First-principles data

Task: estimate the DFT-r2SCAN result for Zr₂CoRh₅ in P4/mmm, no. 123.
Answer: shear modulus 92 GPa and Young's modulus 241 GPa

Q: What does DFT-r2SCAN give for magnesium metagermanate in C2/m, no. 12?
A: The shear modulus is 77 GPa and the Young's modulus is 195 GPa.